Simulation summary

Task: estimate the r2SCAN+rVV10 result for NiAlAsSe in P3m1.
Answer: formation energy from the elements -0.54 eV atom⁻¹

Task: estimate the r2SCAN+rVV10 result for BiP4 in Amm2 (no spin).
Answer: formation energy from the elements 0.03 eV atom⁻¹

Task: estimate the r²SCAN result for SrCaAgF5 in Immm.
Answer: formation energy from the elements -3.45 eV atom⁻¹

Task: estimate the r2SCAN+U result for CuSnO3 in P-1.
Answer: formation energy from the elements -1.40 eV atom⁻¹